## 1T-titanium disulfide (P-3m1), selenium incorporated on the sulfur sublattice (SeS), site fraction 1/18
rVV10 results
electronic density of states near the Fermi level (within about 0.4 eV): 0.257 states/eV per atom

## Ba$_{4}$As (I4/m)
r2SCAN results
electronic density of states near the Fermi level (within about 0.4 eV): 0.884 states/eV per atom

## ReMo$_{2}$WS$_{8}$ (Cm)
r2SCAN+D3(BJ) results
average interlayer distance d: 6.099 angstrom

## PdMgSr, (100) thin film, around 8 angstroms thick, outermost palladium swapped out for gold
PBEsol results
work function: 3.65 eV